Within hybrid DFT (HSE06), a V_Si^{×} center (site 4 of 4) in NbW3Si8 (P4/mmm) (48-atom cell, chemical potentials of the pure elements) (remark: doubtful: it includes the strain energy of another functional's geometry) is found to have a formation enthalpy of 3.25 eV.
Ta2Nb4As3P3 (Cm) was studied in HSE12, where its average DOS within approximately ±0.4 eV of the Fermi level equals 0.149 states/eV per atom.
A 2D sheet of PbZnSeTe (P3m1) (3-layer stack) was studied in rVV10 (remark: doubtful), where its ionisation energy equals 5.04 eV.
Within DFT (r2SCAN), a K_Sr center (3-fold site) in Sr7H12Cl2 (P-6) (site fraction 1/14) is found to have a ΔE_sub of 3.83 eV.
Within optB88-vdW, Hg6SeSTe4 (Cm) is found to have a formation energy from the elements of -0.08 eV/atom.
Within DFT (PBEsol), a Mo_Fe center (site 1 of 3) in Fe3Co5 (P4mm) (site fraction 1/12) is found to have a ΔE_sub of 0.75 eV.
Within DFT (r2SCAN), a Co_Cr center in Na2ScCrSe4 (P2/m) (site fraction 1/4) is found to have a cell parameter a of 6.602 angstrom, a b of 3.858 angstrom, a length of lattice vector c of 7.210 angstrom, an average of the 6 shortest interatomic distances from the doping site of 2.596 angstrom and a relative change in volume per atom of -0.128 %.
Within DFT (PBEsol), the (311) surface of Ni3In (Pm-3m) (4.4 Å film) is found to have a WF of 4.55 eV.
A Sr_Cs center in CsKPdH4 (I-4m2) (site fraction 1/4) was studied in hybrid DFT (HSE06) (remark: doubtful), where its total magnetic moment per cell equals 0.250 μB and its highest spin magnetic moment among all atomic sites equals 0.014 μB.
Within PET-OMat-S (machine-learned potential), I substituting for Te in Be2CuGaTe4 (I-42m) (1 in 16) is found to have a ΔE_sub of 0.87 eV.
Within SevenNet-l3i5 (machine-learned potential), a V_In^{×} center in a sheet of InSbSSe2 (35-atom cell, chemical potentials of the pure elements) (remark: doubtful: the cells may differ in a second way, such as a distortion that only some of them made, so their differences needn't come from the stated change) is found to have a formation enthalpy of 2.02 eV.
Within hybrid DFT (HSE06), a Se_S^{×} center (site 1 of 3) in Pb2Sn2S3Se (P4mm) (simulation box of 32 atoms) is found to have a computed E_gap (HOMO-LUMO) of 0.328 eV.
Within hybrid DFT (HSE06), an In_Au center in Ba2AuAg3Sn4 (P-4m2) (site fraction 1/4) is found to have a ΔE_sub of 0.01 eV.
CaYAuAg (F-43m) was studied in DFT (r2SCAN), where its average volume per atom equals 23.4 Å³/atom.
Sn5PbSe8 (C2/m) was studied in rVV10, where its average volume per atom equals 28.1 Å³/atom.
RbCuMnS2 (I-4m2) was studied in hybrid DFT (HSE06), where its computed band gap Eg equals 2.37 eV.